formula & space group & system & theory & remark & calculated bandgap [eV] & experiment \\
\hline
Pb$_{2}$Se$_{3}$Sn$_{2}$Te & Amm2 & - & HSE & - & 0.52 & - \\
CdSb$_{2}$ & P-3m1 & - & r²SCAN & - & 0.00 & - \\
FePt$_{4}$ & I4/m & (100) facet, film 9.2 angstroms in thickness & PBEsol+DMFT & - & 0.00 & - \\
CNb$_{2}$S MAX phase & - & (11-20) facet, film 8.2 angstroms in thickness & GGA-PBEsol & - & 0.00 & bulk CNb2S (P63/mmc): band gap 0 eV (a metal, no gap) \\
Ga2GeTe & I-42d & (110) surface, 4.2 Å film & HSE & - & 1.69 & - \\
Pb2CdSe2Te & P-3m1 & - & HSE & - & 0.95 & - \\
Zn3CdSSe2Te & Ima2 & - & HSE & - & 1.47 & - \\
CFLaN$_{2}$ & P2$_{1}$/m & (110) facet, film 6.3 angstroms in thickness & HSE & doubtful: the cells may differ in a second way, such as a distortion that only some of them made, so their differences needn't come from the stated change & 4.84 & - \\